{"compound": "BaRhBiO6", "space_group": "P312, #149", "method": "SevenNet-l3i5 (machine-learned potential)", "remark": "without LO-TO splitting", "highest-frequency Γ mode without LO–TO splitting [cm-1]": 573}
{"compound": "Pd2Ag7", "space_group": "P-31m, #162", "method": "PET-OMat-S (machine-learned potential)", "remark": "without LO-TO splitting", "highest-frequency Γ mode without LO–TO splitting [cm-1]": 155}
{"compound": "YGa3Al2", "space_group": "P-3m1, #164", "method": "MACE-MPA-0 (machine-learned potential)", "remark": "without LO-TO splitting", "highest-frequency Γ mode without LO–TO splitting [cm-1]": 242}
{"compound": "Zr2CoSi", "space_group": "Pmc2_1, #26", "method": "PBEsol", "remark": "without LO-TO splitting", "highest-frequency Γ mode without LO–TO splitting [cm-1]": 368}
{"compound": "Mg5In2Sn2", "space_group": "C2/m", "method": "PBEsol", "remark": "without LO-TO splitting", "highest-frequency Γ mode without LO–TO splitting [cm-1]": 243}
{"compound": "ScZrRuAg", "space_group": "P4mm", "method": "PET-OMat-S (machine-learned potential)", "remark": "without LO-TO splitting", "highest-frequency Γ mode without LO–TO splitting [cm-1]": 243}
{"compound": "Sr3Cu2Ge3", "space_group": "Cmcm, #63", "method": "PET-OMat-S (machine-learned potential)", "remark": "without LO-TO splitting", "highest-frequency Γ mode without LO–TO splitting [cm-1]": 227}
{"compound": "Bi3SbSe6", "space_group": "P21/m", "method": "MACE-MPA-0 (machine-learned potential)", "remark": "without LO-TO splitting", "highest-frequency Γ mode without LO–TO splitting [cm-1]": 201}
{"compound": "Y6In3O2", "space_group": "I4/mmm, #139", "method": "PBEsol", "remark": "without LO-TO splitting", "highest-frequency Γ mode without LO–TO splitting [cm-1]": 327}
{"compound": "Fe4CoAl", "space_group": "P4/mmm", "method": "EAM (force field)", "remark": "doubtful: it relaxed to a cell whose proportions differ from the given one's by over 8%; without LO-TO splitting", "highest-frequency Γ mode without LO–TO splitting [cm-1]": 306}
{"compound": "Sc6ZnSe5", "space_group": "C2/m", "method": "PET-OMat-S (machine-learned potential)", "remark": "without LO-TO splitting", "highest-frequency Γ mode without LO–TO splitting [cm-1]": 226}
{"compound": "Zr2Ta3Ir", "space_group": "P63/mmc", "method": "MACE-MPA-0 (machine-learned potential)", "remark": "without LO-TO splitting", "highest-frequency Γ mode without LO–TO splitting [cm-1]": 126}